Computed values

formula & symmetry & system & method & result \\
\hline
LaTiF7 & P21/c & (100) surface, ending in F over TiF4, from the bulk band edges & DFT-HSE06 & conduction band minimum below the vacuum level 4.6 eV \\
L12 Cu3Ag & - & neutral copper vacancy, Cu-rich limit & DFT-r2SCAN & defect formation energy 0.8 eV \\
C18H10Cl8CuF4N2S2 & P-1 & (01-1) facet, terminated by H over Cl, from the bulk band edges & DFT-HSE06 & ionization potential (IP) 6.8 eV \\
BaCaSn & Pnma & (101) surface, ending in BaSn over Ba, from the bulk band edges & DFT-r2SCAN & conduction band minimum below the vacuum level 2.2 eV \\